Computed values

We ran PET-MAD-S 1.6+D3(BJ) (machine-learned potential) on a sheet of NbWReS6 (+1% uniaxial strain in its plane, at right angles to a shortest lattice vector, other dimensions held) and found that its strain energy is 1.187 meV atom⁻¹ and its uniaxial stress as force per unit width (positive for tension) is 1.226 N/m.
We ran PBE on Cs2Zn3ZrF12 [R-3m] (+3.6% biaxial strain parallel to (0001), zero out-of-plane strain) and found that its strain energy is 14.43 meV atom⁻¹ and its mean in-plane stress σ_∥ (positive = tensile) is 3.343 GPa.
We ran PBEsol on MgIn2HfO6 [P-3m1] (+0.75% uniaxial strain along [11-20]) and found that its strain energy is 0.233 meV atom⁻¹ and its tension-positive uniaxial stress is 0.910 GPa.
We ran LDA on MgCdZnO3 [Cm] (uniaxial strain ∥ [001]: +1%) and found that its strain energy is 0.169 meV atom⁻¹ and its tension-positive uniaxial stress is 0.441 GPa.
We ran PBEsol on Y3Sc2GaN6 [P3m1] (under biaxial strain of +0.8% in the (11-20) plane) and found that its strain energy is 1.745 meV atom⁻¹ and its mean in-plane stress σ_∥ (positive = tensile) is 2.894 GPa.
When In6GaTe6Se [R3m] (under biaxial strain of -1% in the (0001) plane) is calculated with PBEsol (remark: doubtful), the strain energy is 1.204 meV atom⁻¹.
When hcp Au [P6_3/mmc] (under biaxial strain of -1.6% in the (11-20) plane) is calculated with PBE (remark: doubtful), the strain energy is 0.913 meV atom⁻¹.
When CoPd [R-3m] (+1.5% biaxial strain parallel to (10-10), zero out-of-plane strain) is calculated with EAM (force field), the strain energy is 7.862 meV atom⁻¹ and the mean in-plane stress σ_∥ (positive = tensile) is 6.197 GPa.
We ran PET-OMat-S (machine-learned potential) on HfTaC2 [P-4m2] (+2% biaxial strain parallel to (100), zero out-of-plane strain) and found that its strain energy is 15.13 meV atom⁻¹ and its mean in-plane stress σ_∥ (positive = tensile) is 7.807 GPa.
When ordered Mg0.25Cd0.5Hg0.25Te [Pm] (+3.38% [010]/[100] shear strain) is calculated with PET-OMat-S (machine-learned potential), the strain energy is 1.961 meV atom⁻¹ and the shearing stress (τ) is 0.515 GPa.
We ran PET-OMat-S (machine-learned potential) on Ga2NP [P3m1] (under biaxial strain of -1% in the (0001) plane) and found that its strain energy is 2.221 meV atom⁻¹ and its mean in-plane stress σ_∥ (positive = tensile) is -2.215 GPa.
When Ti4NiP [P4/mcc] (under biaxial strain of +0.75% in the (100) plane) is calculated with PET-OMat-S (machine-learned potential), the strain energy is 0.962 meV atom⁻¹ and the mean in-plane stress σ_∥ (positive = tensile) is 1.401 GPa.
When ordered Cd0.5Hg0.5S0.5Te0.5 [P3m1] (under biaxial strain of +0.8% in the (0001) plane) is calculated with r2SCAN, the strain energy is 0.772 meV atom⁻¹ and the mean in-plane stress σ_∥ (positive = tensile) is 0.589 GPa.
We ran LDA on RhIr3O8 [Cmmm] (under biaxial strain of -1% in the (001) plane) (remark: doubtful) and found that its strain energy is 3.513 meV atom⁻¹.
When CoNi3Si4 [Pm] (uniaxial strain ∥ [010]: +2%) is calculated with PBE (remark: doubtful), the strain energy is 0.399 meV atom⁻¹.
We ran MACE-MPA-0+D3(BJ) (machine-learned potential) on B20 RuGe [P2_13] (+1.5% biaxial strain parallel to (001), zero out-of-plane strain) and found that its strain energy is 8.181 meV atom⁻¹ and its mean in-plane stress σ_∥ (positive = tensile) is 5.878 GPa.
We ran SevenNet-0+D3(BJ) (machine-learned potential) on PbZrO3 [P4mm] (+1.2% biaxial strain in the (100) plane) and found that its strain energy is 2.885 meV atom⁻¹ and its mean in-plane stress σ_∥ (positive = tensile) is 2.485 GPa.
We ran EAM (force field) on CoAgCu2 [Pmm2] (uniaxial strain ∥ [001]: +0.8%) and found that its strain energy is 0.216 meV atom⁻¹ and its tension-positive uniaxial stress is 0.651 GPa.
We ran PBE on Li2GeO3 [Cmc21] (-0.5% biaxial strain in the (010) plane) and found that its strain energy is 0.232 meV atom⁻¹ and its mean in-plane stress σ_∥ (positive = tensile) is -0.706 GPa.
We ran Stillinger-Weber (force field) on ordered ZnS0.875Se0.125 [Pm] (+3% axial strain along [010] at fixed cross-section) and found that its strain energy is 6.328 meV atom⁻¹ and its tension-positive uniaxial stress is 3.436 GPa.
When Ga7P4Sb3 [Cm] (under biaxial strain of -0.75% in the (001) plane) is calculated with PBE, the strain energy is 1.134 meV atom⁻¹ and the mean in-plane stress σ_∥ (positive = tensile) is -0.907 GPa.
When ordered Sn0.5Ge0.5Te [Cm] (under biaxial strain of -1.5% in the (100) plane) is calculated with PBEsol, the strain energy is 3.681 meV atom⁻¹ and the mean in-plane stress σ_∥ (positive = tensile) is -1.238 GPa.
When a nanosheet of As (+3% in-plane uniaxial strain perpendicular to the shortest lattice vector, other dimensions fixed) is calculated with LDA, the strain energy is 2.858 meV atom⁻¹, the uniaxial stress as force per unit width (positive for tension) is 0.762 N/m and the m_h* (harmonic average over directions) is 0.059 m₀.
We ran MACE-MPA-0 (machine-learned potential) on Heusler Co2MnGa [Fm-3m] (-0.75% uniaxial strain along [110]) and found that its strain energy is 0.502 meV atom⁻¹ and its tension-positive uniaxial stress is -1.802 GPa.
We ran GFN1-xTB (tight binding) on ordered PbSe0.6Te0.4 [C2/m] (under biaxial strain of -1% in the (001) plane) and found that its strain energy is 2.386 meV atom⁻¹ and its mean in-plane stress σ_∥ (positive = tensile) is -1.393 GPa.
We ran PET-OMAD-S (machine-learned potential) on TaW3 [Pm-3n] (+1% biaxial strain in the (110) plane) and found that its strain energy is 4.240 meV atom⁻¹ and its mean in-plane stress σ_∥ (positive = tensile) is 4.038 GPa.
When BaZnO2 [P3_121] (under biaxial strain of -0.75% in the (0001) plane) is calculated with PBE, the strain energy is 0.900 meV atom⁻¹ and the mean in-plane stress σ_∥ (positive = tensile) is -0.988 GPa.
When B1 PbSe (under biaxial strain of +1.6% in the (110) plane) is calculated with PET-OMat-S (machine-learned potential), the strain energy is 3.708 meV atom⁻¹ and the mean in-plane stress σ_∥ (positive = tensile) is 1.215 GPa.
When scheelite SrWO4 (under biaxial strain of -3% in the (001) plane) is calculated with PET-OMAD-S (machine-learned potential), the strain energy is 12.77 meV atom⁻¹ and the mean in-plane stress σ_∥ (positive = tensile) is -4.984 GPa.
When BiSbTe3 [P2/m] (+3% axial strain along [010] at fixed cross-section) is calculated with PBE+D3(BJ) (remark: doubtful), the strain energy is 6.183 meV atom⁻¹.
We ran PBEsol on YScGaN3 [P3m1] (under biaxial strain of -2.4% in the (0001) plane) and found that its strain energy is 19.45 meV atom⁻¹ and its mean in-plane stress σ_∥ (positive = tensile) is -11.43 GPa.
We ran SevenNet-0 (machine-learned potential) on ordered PtGe0.5Si0.5 [P2_1/m] (under biaxial strain of +1.5% in the (010) plane) and found that its strain energy is 1.439 meV atom⁻¹ and its mean in-plane stress σ_∥ (positive = tensile) is 1.004 GPa.